Task: estimate the r2SCAN meta-GGA result for monoclinic CoNi2Ir [Cm].
Answer: modulus of the Co atomic spin moment with SO coupling 2.06 Bohr magnetons, modulus of the Ir atomic spin moment with SO coupling 0.54 Bohr magnetons and net spin moment μS from a spin-orbit calculation 3.84 μB per formula unit

Task: estimate the r2SCAN meta-GGA result for orthorhombic MnPt3Cu [Cmcm].
Answer: average Bader volume of Mn 9.6 Å^3, average Bader volume of Pt 17.1 Å^3 and average Bader volume of Cu 10.5 Å^3

Task: estimate the r2SCAN meta-GGA result for hexagonal MgNi3Ga2 [P63/mmc].
Answer: imaginary part of the interband dielectric function at 3 eV 9.6 and imaginary part of the interband dielectric function at 5 eV 8.7

Task: estimate the r2SCAN meta-GGA result for rhombohedral Rh2Cu2Zn3 [R-3m].
Answer: Rh 4d orbital occupancy per atom 8.8, occupied Rh 4d band centre relative to EF -2.08 eV, Cu 3d orbital occupancy per atom 9.8, occupied Cu 3d band centre relative to EF -2.81 eV, Zn 3d orbital occupancy per atom 10 and occupied Zn 3d band centre relative to EF -7.19 eV